Calculated properties

| Formula | Case | Theory | Remark | Result |
|---|---|---|---|---|
| a shorted capacitor of tetragonal (P4mm) BaTiO3 (001) on SrO-ended SrRuO3(001) and under Pd(001) | 17 cation planes thick, ending in TiO2, cubic perovskite SrRuO3 and fcc Pd strained to fit the film, abrupt single-domain model, polarized away from the top interface | LDA on r²SCAN+rVV10 geometries | the same calculation in HSE06 missed its lab check; sensitive to spin; a band edge is near the Fermi level in r2SCAN+rVV10, so carriers may spill into the film | conduction-band offset from the electrode Fermi level (P away from the interface) 0.34 eV; electron Schottky barrier height with polarization pointing toward the interface -0.04 eV; hole SBH at the interface on the tail side of the polarization vector 1.42 eV; EF − EV at the interface that the polarisation points towards 1.81 eV |
| short-circuited Ir(001)/PbZr0.5Ti0.5O3(001)/Ir(001) capacitor with a tetragonal P4mm film | 16 cation planes thick, ending in (Zr,Ti)O2 below and PbO above, ordered alloy, fcc Ir strained to fit the film, abrupt single-domain model, polarized toward the top interface | r²SCAN+rVV10 | the same calculation in HSE06 missed its lab check | conduction-band offset from the electrode Fermi level (P away from the interface) 1.23 eV; electron Schottky barrier height with polarization pointing toward the interface 1.45 eV; hole SBH at the interface on the tail side of the polarization vector 1.57 eV; EF − EV at the interface that the polarisation points towards 1.35 eV |
| zero-bias junction of FE HfO2(001) (Pca2_1) with Hf-terminated HfN(111) on both sides | 8 cation planes thick, rock-salt HfN strained to fit the film, abrupt single-domain model, polarization counted from cubic fluorite | LDA on r²SCAN+rVV10 geometries | the same calculation in HSE06 missed its lab check; the electrode is strained by up to 5.8% | conduction-band offset from the electrode Fermi level (P away from the interface) 0.85 eV; electron Schottky barrier height with polarization pointing toward the interface 1.57 eV; hole SBH at the interface on the tail side of the polarization vector 3.48 eV; EF − EV at the interface that the polarisation points towards 2.77 eV |
| PbZr0.5Ti0.5O3(001) thin-film capacitor (polar tetragonal P4mm phase) with Ni-terminated NiAl(001) electrodes at zero bias (short circuit) | 16 cation planes thick, ending in (Zr,Ti)O2 below and PbO above, ordered alloy, CsCl-type NiAl strained to fit the film, abrupt single-domain model, polarized away from the top interface | HSE06 band edges on the r²SCAN+rVV10 line-up | this method missed its lab check; carriers spilled into the film in r2SCAN+rVV10, so barriers and fields reflect a pinned band edge, not the interface | conduction-band offset from the electrode Fermi level (P away from the interface) 1.92 eV; electron Schottky barrier height with polarization pointing toward the interface 0.15 eV; hole SBH at the interface on the tail side of the polarization vector 1.64 eV; EF − EV at the interface that the polarisation points towards 3.41 eV |
| shorted capacitor of polar (Pca21) Hf0.5Zr0.5O2 (001) on Ti-ended TiN(111) and under Pd(111) | 8 cation planes thick, ordered alloy, rock-salt TiN and fcc Pd strained to fit the film, abrupt single-domain model, polarization counted from cubic fluorite, polarized away from the top interface | spin-polarized r²SCAN+rVV10 on geometries relaxed without spin | the same calculation in HSE06 missed its lab check; the top electrode is strained by up to 5.4%; the film became distorted at an interface | conduction-band offset from the electrode Fermi level (P away from the interface) 2.11 eV; electron Schottky barrier height with polarization pointing toward the interface 0.44 eV; hole SBH at the interface on the tail side of the polarization vector 2.44 eV; EF − EV at the interface that the polarisation points towards 4.11 eV |
| short-circuited W(110)/Pca2_1-Hf0.5Zr0.5O2(001)/W(110) heterostructure | 8 cation planes thick, ordered alloy, bcc W strained to fit the film, abrupt single-domain model, polarization counted from cubic fluorite, with Ta in place of the metal of the electrode's first plane at its top interface, polarized toward the top interface | HSE06 band edges on the r²SCAN+rVV10 line-up | this method missed its lab check | conduction-band offset from the electrode Fermi level (P away from the interface) 1.92 eV; electron Schottky barrier height with polarization pointing toward the interface 1.83 eV; hole SBH at the interface on the tail side of the polarization vector 3.84 eV; EF − EV at the interface that the polarisation points towards 3.93 eV |
| a shorted capacitor of wurtzite Al0.67Sc0.33N (0001) between Au(001) electrodes | 8 cation planes thick, ordered alloy with zigzag chains of the rarer cation, fcc Au strained to fit the film, abrupt single-domain model | PBEsol on r²SCAN+rVV10 geometries | the same calculation in HSE06 missed its lab check | conduction-band offset from the electrode Fermi level (P away from the interface) 1.69 eV; electron Schottky barrier height with polarization pointing toward the interface 1.13 eV; hole SBH at the interface on the tail side of the polarization vector 0.91 eV; EF − EV at the interface that the polarisation points towards 1.47 eV |
| a shorted capacitor of tetragonal (P4mm) PbZr0.5Ti0.5O3 (001) between O-ended IrO2(101) electrodes | 11 cation planes thick, ending in PbO, ordered alloy, rutile IrO2 strained to fit the film, single domain | PBEsol on r²SCAN+rVV10 geometries | the same calculation in HSE06 missed its lab check; the electrode is strained by up to 5.9%; an interface reacted | conduction-band offset from the electrode Fermi level (P away from the interface) 1.44 eV; electron Schottky barrier height with polarization pointing toward the interface 1.01 eV; hole SBH at the interface on the tail side of the polarization vector 0.96 eV; EF − EV at the interface that the polarisation points towards 1.38 eV |
| zero-bias junction of FE HfO2(001) (Pca2_1) with Ti-terminated TiN(111) on both sides | 8 cation planes thick, rock-salt TiN strained to fit the film, abrupt single-domain model, polarization counted from cubic fluorite, with 1/2 O added and 1/2 H added for each outermost cation at its top interface, polarized toward the top interface | LDA on r²SCAN+rVV10 geometries | the same calculation in HSE06 missed its lab check | conduction-band offset from the electrode Fermi level (P away from the interface) 0.87 eV; electron Schottky barrier height with polarization pointing toward the interface 0.98 eV; hole SBH at the interface on the tail side of the polarization vector 3.44 eV; EF − EV at the interface that the polarisation points towards 3.33 eV |
| shorted KNbO3 FeCAP (P4mm phase, (001) orientation) with SrO-terminated SrMoO3(001) on both sides | 17 cation planes thick, ending in NbO2, cubic perovskite SrMoO3 strained to fit the film, started as one domain, polarity named as it started | HSE06 band edges on the r²SCAN+rVV10 line-up | this method missed its lab check; the film split into two opposed domains, so its polarization and field are only means; sensitive to the k-mesh; carriers spilled into the film in r2SCAN+rVV10, so barriers and fields reflect a pinned band edge, not the interface; rough, as the potential in the film isn't linear | conduction-band offset from the electrode Fermi level (P away from the interface) -0.16 eV; electron Schottky barrier height with polarization pointing toward the interface -0.15 eV; hole SBH at the interface on the tail side of the polarization vector 3.04 eV; EF − EV at the interface that the polarisation points towards 3.04 eV |
| BaTiO3(001) thin-film capacitor (polar tetragonal P4mm phase) with Ru-terminated RuAl(001) electrodes at zero bias (short circuit) | 17 cation planes thick, ending in TiO2, CsCl-type RuAl strained to fit the film, abrupt single-domain model | PBEsol in Quantum ESPRESSO on r²SCAN+rVV10 geometries | the same calculation in HSE06 missed its lab check; the electrode is strained by up to 5.9%; carriers spilled into the film in r2SCAN+rVV10, so barriers and fields reflect a pinned band edge, not the interface | conduction-band offset from the electrode Fermi level (P away from the interface) 0.45 eV; electron Schottky barrier height with polarization pointing toward the interface -0.17 eV; hole SBH at the interface on the tail side of the polarization vector 1.36 eV; EF − EV at the interface that the polarisation points towards 1.98 eV |
| MFM capacitor at 0 V (ferroelectric: Pca21 HfO2 (111), both electrodes: Cr (111)) | 6 cation planes thick, bcc Cr strained to fit the film, abrupt single-domain model, polarization counted from cubic fluorite | spin-polarized r²SCAN+rVV10 on geometries relaxed without spin | the same calculation in HSE06 missed its lab check; the electrode is strained by up to 5.6%; sensitive to spin | conduction-band offset from the electrode Fermi level (P away from the interface) 1.24 eV; electron Schottky barrier height with polarization pointing toward the interface 1.82 eV; hole SBH at the interface on the tail side of the polarization vector 3.76 eV; EF − EV at the interface that the polarisation points towards 3.18 eV |
| a shorted capacitor of tetragonal (P4mm) PbTiO3 (001) between Pt(001) electrodes | 17 cation planes thick, ending in PbO, fcc Pt strained to fit the film, abrupt single-domain model, with Ba in place of all the outermost cations at its top interface, polarized toward the top interface | PBEsol on r²SCAN+rVV10 geometries | the same calculation in HSE06 missed its lab check; carriers spilled into the film in r2SCAN+rVV10, so barriers and fields reflect a pinned band edge, not the interface | conduction-band offset from the electrode Fermi level (P away from the interface) 0.98 eV; electron Schottky barrier height with polarization pointing toward the interface -0.14 eV; hole SBH at the interface on the tail side of the polarization vector 0.67 eV; EF − EV at the interface that the polarisation points towards 1.78 eV |
| zero-bias junction of FE Hf0.5Zr0.5O2(001) (Pca2_1) with Ti-terminated TiN(111) on both sides | 8 cation planes thick, ordered alloy, rock-salt TiN strained to fit the film, abrupt single-domain model, polarization counted from cubic fluorite, with Y in place of all the outermost cations and 1/2 O removed for each outermost cation at its top interface, polarized away from the top interface | PBEsol on r²SCAN+rVV10 geometries | the same calculation in HSE06 missed its lab check; the film became distorted at an interface | conduction-band offset from the electrode Fermi level (P away from the interface) 1.61 eV; electron Schottky barrier height with polarization pointing toward the interface 0.29 eV; hole SBH at the interface on the tail side of the polarization vector 2.39 eV; EF − EV at the interface that the polarisation points towards 3.72 eV |
| zero-bias junction of FE ZrO2(001) (Pca2_1) with Ti-terminated TiN(111) on both sides | 8 cation planes thick, rock-salt TiN strained to fit the film, abrupt single-domain model, polarization counted from cubic fluorite, with 1/2 O added and 1/2 H added for each outermost cation at its top interface, polarized away from the top interface | spin-polarized r²SCAN+rVV10 on geometries relaxed without spin | the same calculation in HSE06 missed its lab check; a band edge is near the Fermi level in r2SCAN+rVV10, so carriers may spill into the film; electrons in the film probably pin an interface's barrier | conduction-band offset from the electrode Fermi level (P away from the interface) 0.81 eV; electron Schottky barrier height with polarization pointing toward the interface 0.22 eV; hole SBH at the interface on the tail side of the polarization vector 3.61 eV; EF − EV at the interface that the polarisation points towards 4.21 eV |
| MFM capacitor of o-phase (Pca21) Hf0.5Zr0.5O2 (001) with its NbN(001) top and bottom electrodes shorted | 8 cation planes thick, ordered alloy, rock-salt NbN strained to fit the film, abrupt single-domain model, polarization counted from cubic fluorite | LDA on r²SCAN+rVV10 geometries | the same calculation in HSE06 missed its lab check; the electrode is strained by up to 6.6%; the film became distorted at an interface | conduction-band offset from the electrode Fermi level (P away from the interface) 2.01 eV; electron Schottky barrier height with polarization pointing toward the interface 0.90 eV; hole SBH at the interface on the tail side of the polarization vector 1.97 eV |
| shorted PbTiO3 FeCAP (P4mm phase, (001) orientation) with RuO2-terminated SrRuO3(001) on both sides | 17 cation planes thick, ending in PbO, cubic perovskite SrRuO3 strained to fit the film, abrupt single-domain model, with Ca in place of all the outermost cations at its top interface, polarized away from the top interface | HSE06 band edges on the r²SCAN+rVV10 line-up | this method missed its lab check; sensitive to spin; a band edge is near the Fermi level in r2SCAN+rVV10, so carriers may spill into the film | conduction-band offset from the electrode Fermi level (P away from the interface) 2.01 eV; electron Schottky barrier height with polarization pointing toward the interface 0.59 eV; hole SBH at the interface on the tail side of the polarization vector 0.85 eV; EF − EV at the interface that the polarisation points towards 2.27 eV |
| MFM capacitor of o-phase (Pca21) Hf0.5Zr0.5O2 (001) with its HfN(001) top and bottom electrodes shorted | 8 cation planes thick, ordered alloy, rock-salt HfN strained to fit the film, abrupt single-domain model, polarization counted from cubic fluorite | r²SCAN+rVV10 | the same calculation in HSE06 missed its lab check; the film became distorted at an interface | conduction-band offset from the electrode Fermi level (P away from the interface) 1.97 eV; electron Schottky barrier height with polarization pointing toward the interface 0.98 eV; hole SBH at the interface on the tail side of the polarization vector 2.63 eV; EF − EV at the interface that the polarisation points towards 3.62 eV |
| short-circuited Ru/wz-Al0.67Sc0.33N/Ru heterostructure with all layers (0001)-oriented | 8 cation planes thick, ordered alloy with zigzag chains of the rarer cation, hcp Ru strained to fit the film, abrupt single-domain model, with 2/3 N added for each outermost cation at its top interface, polarized toward the top interface | TASK on r²SCAN+rVV10 geometries | the same calculation in HSE06 missed its lab check | conduction-band offset from the electrode Fermi level (P away from the interface) 1.83 eV; electron Schottky barrier height with polarization pointing toward the interface 2.55 eV; hole SBH at the interface on the tail side of the polarization vector 2.15 eV; EF − EV at the interface that the polarisation points towards 1.42 eV |
| short-circuited Ru(0001)/Pca2_1-ZrO2(111)/Ru(0001) heterostructure | 6 cation planes thick, hcp Ru strained to fit the film, abrupt single-domain model, polarization counted from cubic fluorite, with 1/2 O added for each outermost cation at its top interface, polarized toward the top interface | PBEsol with a finer k-mesh on r²SCAN+rVV10 geometries | the same calculation in HSE06 missed its lab check | conduction-band offset from the electrode Fermi level (P away from the interface) 1.43 eV; electron Schottky barrier height with polarization pointing toward the interface 1.90 eV; hole SBH at the interface on the tail side of the polarization vector 2.40 eV; EF − EV at the interface that the polarisation points towards 1.94 eV |
| wurtzite-phase Al0.67Sc0.33N(0001) layer between two tungsten (110) contacts held at the same potential | 8 cation planes thick, ordered alloy with zigzag chains of the rarer cation, bcc W strained to fit the film, abrupt single-domain model, with 1/3 N removed for each outermost cation at its top interface, polarized toward the top interface | PBEsol with a finer k-mesh on r²SCAN+rVV10 geometries | the same calculation in HSE06 missed its lab check | conduction-band offset from the electrode Fermi level (P away from the interface) 0.76 eV; electron Schottky barrier height with polarization pointing toward the interface 0.90 eV; hole SBH at the interface on the tail side of the polarization vector 2.08 eV; EF − EV at the interface that the polarisation points towards 1.94 eV |
| short-circuited Pd(001)/PbZr0.5Ti0.5O3(001)/Pd(001) capacitor with a tetragonal P4mm film | 16 cation planes thick, ending in (Zr,Ti)O2 below and PbO above, ordered alloy, fcc Pd strained to fit the film, single domain, polarized toward the top interface | RPBE on r²SCAN+rVV10 geometries | the same calculation in HSE06 missed its lab check; sensitive to the k-mesh; sensitive to spin | conduction-band offset from the electrode Fermi level (P away from the interface) 1.60 eV; electron Schottky barrier height with polarization pointing toward the interface 1.83 eV; hole SBH at the interface on the tail side of the polarization vector 0.88 eV; EF − EV at the interface that the polarisation points towards 0.66 eV |
| a shorted capacitor of polar (Pca21) HfO2 (001) between W(110) electrodes | 8 cation planes thick, bcc W strained to fit the film, abrupt single-domain model, polarization counted from cubic fluorite, with 1 O removed for each outermost cation at its top interface, polarized away from the top interface | PBEsol with a finer k-mesh on r²SCAN+rVV10 geometries | the same calculation in HSE06 missed its lab check | conduction-band offset from the electrode Fermi level (P away from the interface) 1.47 eV; electron Schottky barrier height with polarization pointing toward the interface 2.07 eV; hole SBH at the interface on the tail side of the polarization vector 2.95 eV; EF − EV at the interface that the polarisation points towards 2.35 eV |